DFT results

A C atom (in C2H6In; bonded to 3 H and In; C-In 2.17 Å) of reacted InMe3 (split into C2H6In (on In and P) and CH3 (on P)) on clean InP(110) surface (coverage 0.68 per nm²) was studied in r2SCAN ΔSCF on r2SCAN+rVV10 geometries (remark: not checked against measurements; other products may be lower), where its C 1s core-electron binding energy shift (ΔCEBE) from C attached to 3 H and one In in gaseous Me3In equals -1.37 eV, its initial-state term of the C 1s BE shift, ref. C bonded to 3 H and In in gaseous InMe3 equals 0.25 eV and its ΔEFS, final-state part of the C 1s CLS referenced to C bound to 3 H and In in gaseous In(CH3)3 equals -1.62 eV. Within DD-PBE0 on HSE06 geometries, an In_Hf center in o-hafnium dioxide (Pca21) (charge +1, spin 1, about C1 symmetry, nucleus: In with 7 O at 2.06 to 2.44 Å, part of the defect, 2.33 Å from the atom with the most spin) (remark: a lower, rearranged state exists; the electron may be partly the host's own) is found to have a NQCC of ¹¹⁵In of -182 MHz and a N↑ − N↓ in the atom's Voronoi cell of -0.002 electrons. The ligand transfer F* + AlCl(CH3)2 → Cl* + AlF(CH3)2, which hands Cl to a top Sc atom (originally bonded to 5 F; already with 2 Cl in place of as many F) on 5-coordinated surface site of ScF3 (100) (1.62 nm² cell) was studied in r2SCAN+rVV10 (remark: not checked against measurements; other bonds change too), where its ΔE (separated reactants → separated products) equals -0.30 eV, its ΔE from separated reactants to adsorbed products, prior to desorption equals -1.72 eV and its energy change on desorption of the gaseous product equals 1.42 eV. Within r²SCAN, an In atom (neighbours O at 2.16, 2.20, 2.20, 2.20 and 2.21 Å; H at 1.90 Å; nearest metal In at 3.10 Å; 1.9 Å from the defect) at an O vacancy holding one H (charge +1; as H on metal; the missing O was bonded to 4 In; nearest metals In at 2.0 Å, In at 2.1 Å, In at 2.2 Å, In at 2.9 Å and In at 3.5 Å) in In2O3 with an amorphous structure (remark: such values missed their lab check, which had only other elements; a learned potential made the glass) is found to have a ¹¹⁵In nuclear quadrupole coupling constant (C_Q) of 88 MHz and an EFG asymmetry parameter η of 0.36.